With PBEsol, we obtain for ZrGeO4 [P2/c] an electron effective mass of 1.58 mₑ.

Calculations on W2MoC3Si3 [I4mm] with PBEsol yield a theoretical band-gap energy of 0.0 eV.

With EAM (force field), we obtain for W3Ta3Co7 [R3m] an elastic constant C44 of 55.20 GPa, a Poisson's ratio (Voigt–Reuss–Hill average) of 0.335, a longitudinal sound speed in the polycrystalline material of 4.618 km/s, a polycrystalline transverse sound velocity of 2.302 km/s and a Debye temperature from elastic wave velocities of 320.6 K.

Calculations on Sr2Mn2ZnSn3 [I4mm] (same cell size and shape as Sr2Mn2ZnBi3) with r2SCAN yield a net magnetic moment μ of 0.8 μ_B/atom.

With SCAN, we obtain for BiSb6 [C2/m] a theoretical band-gap energy of 0.0 eV.

With PBE, we obtain for Y2ScAlO6 [P4/mmm] (remark: doubtful) a hole eff. mass (directional harmonic avg.) of 0.726 mₑ.

With PBE, we obtain for Ru2CuAl6 [C2/m] (external pressure of 5 GPa) a DOS within ~0.2 eV of EF of 0.214 states/eV per atom.

Calculations on niobium disilicide (NbSi2) [Cmcm] (same cell size and shape as ZrSi2) with PBEsol yield a DOS within ~0.2 eV of EF of 0.473 states/eV per atom.

Calculations on Ga2AlPAs2 [P3m1] ((0001) in-plane biaxial strain of +0.5%) with MACE-MPA-0 (machine-learned potential) yield an atomic volume of 23 Å3/atom.

Calculations on HfSiO4 [P321] with r2SCAN yield a ρ of 3.745 g/cm^3, a mean nearest-neighbour distance of 1.745 Å, an a of 5.309 Å, a unit-cell edge length c of 9.830 Å and an average nearest-neighbor distance at the 4-coordinate Hf site of 1.930 Å. In experiments on HfSiO4 (hafnon, zircon type, I41/amd), the density is 7 g/cm³.

Calculations on Sc2CoZrO6 [Fm-3m] with PBE yield a ρ of 4.871 g/cm^3, a mean nearest-neighbour distance of 2.032 Å, an a of 7.710 Å and an average nearest-neighbor distance at the 12-coordinate Sc site of 2.727 Å.

Calculations on NaCl-type scandium monosulphide ((110) in-plane biaxial strain of -1.5%) with r2SCAN yield a DOS within ~0.2 eV of EF of 0.499 states/eV per atom, an average vF of 7.520 10⁵ m/s, an E_strain of 5.200 meV/atom and a mean in-plane stress (negative in compression) of -3.099 GPa.